Calculated properties

| compound | symmetry | theory | volume per atom [Å³ per atom] |
|---|---|---|---|
| CaMgScAg3 | I4/mmm | PET-OMAD-S (machine-learned potential) | 20 |